Computed values

Formula	Space group	Case	Functional	E_vac − E_VBM [eV]
monoclinic La₂Ti₂O₇	C2/m, #12	(201̄) slab	DFT-r2SCAN	6.23
orthorhombic AgHg₂BS₄	Pmn2₁, #31	(110) slab	DFT-r2SCAN	5.97
orthorhombic BaZn₂O₃	Cmc2₁, #36	(010) slab	r2SCAN+rVV10	4.85
(C2SF7)(AsF6)	P21/c	(100) surface	r2SCAN+rVV10	9.50